[r2SCAN on HSE06 geometries] monoclinic hafnium oxide, Sn_{Hf}-Va_{O} complex, charge -1, spin 1/2, on the O site with 3 Hf at a mean 2.08 Å, about C1 symmetry, nucleus: O with 2 Hf at 2.00 to 2.09 Å and 1 Sn at 2.12 Å, 2.12 Å from the atom with the most spin: oxygen-17 quadrupole coupling constant (QCC) = -2.00 MHz, N↑ − N↓ in the atom's Voronoi cell = 0.037 electrons
[r2SCAN + Boltzmann transport] L12 NbRh₃ (remark: this method missed its lab check): EMFP at 295 K (ρλ product / phonon-limited resistivity) = 11.2 nm, current-weighted electron MFP at 295 K = 13.3 nm
[harmonic transition-state theory on optB88-vdW//rev-vdW-DF2] reaction Ir(EtCp)(CO)2* + O* → Ir(CO)2* + cyclo[C(CH2CH3)(O)CHCHCHCH]* on Ir(111) (remark: the same calculation in rev-vdW-DF2 missed its lab check on barriers; the saddle is only one stage's, and another may be higher; a lower path, on which other bonds change too, may exist; a much lower path may exist; DFT didn't follow the whole path): 200 °C forward rate constant per site at unit coverages, log10(k/s⁻¹) = -3.2, 300 °C forward rate constant per site at unit coverages, log10(k/s⁻¹) = -0.4, 400 °C forward rate constant per site at unit coverages, log10(k/s⁻¹) = 1.7, log10(k_rev/s⁻¹) at 300 °C, per site at unit coverages = 1.1
[r2SCAN] alpha-Al2O3 [R-3c], C on Al's site next to C on O's site, charge -1, C1 symmetry, local vibrational mode: the 2nd highest of 3: fractional contribution to the mode's kinetic energy from the defect's other carbon atom = 0.37, kinetic energy distribution (KED) fraction for one of the two C atoms in the defect = 0.31, mode kinetic energy fraction on O at 1.45 Å from the defect's C = 0.05, mode kinetic energy fraction on O at 1.43 Å from the defect's C = 0.05, mode kinetic energy fraction on Al at 1.94 Å from the defect's C = 0.04, tilt of the oscillation direction away from the c-axis for the other C atom of the defect complex = 74 °
[r2SCAN+rVV10] non-polar orthorhombic (Pbcn) Hf0.5Zr0.5O2 with Ti on 6.25% of the cation sites, clamped to the polar phase's (111) plane at +3% biaxial strain, in its own lowest orientation, one quasi-random Hf15Zr15Ti2O64 cell (remark: not checked against measurements): minimum pseudocubic lattice parameter = 5.016 Å, second-longest pseudocubic lattice parameter = 5.180 Å, largest pseudocubic lattice parameter = 5.561 Å
[PBEsol] ZnInGaO4 [R3m], Si on Ga's site, ordered model, charge +1: radial distance R of the 3 nearest O atoms from Si = 1.73 Å, radial force constant kr between Si and each of its 3 nearest O neighbours = 10.9 eV/Å², interatomic distance r(Si–O) to the 4th closest O atom = 1.82 Å, k_stretch(Si–O) for the 4th nearest O = 3.6 eV/Å², interatomic distance r(Si–O) to the 5th closest O atom = 1.84 Å, k_stretch(Si–O) for the 5th nearest O = 2.9 eV/Å²
[rev-vdW-DF2] reaction Mo(N(CH3)2)3(NH3)* → Mo(N(CH3)2)3* + NH3* on Mo/N-terminated β-Mo2N(001): Mo-N bond length in the transition state (breaking bond) = 2.80 Å, imaginary frequency of the transition state (magnitude, rigid slab) = 187 1/cm, net QTAIM charge on the adsorbate in the transition state = -0.18 e, ΔE_ZPE‡ for the forward reaction = -0.01 eV
[rev-vdW-DF2 with spin-orbit coupling] MoSe₂/MoSe₂/WSe₂ trilayer (bottom to top) with AbA CaC AbA stacking, sites lettered from the bottom, anions in capitals, strained to a common lattice (remark: not checked against measurements): layer 2 contribution to the CBM (layers counted from the bottom) = 58 %, layer 3 contribution to the CBM (layers counted from the bottom) = 13 %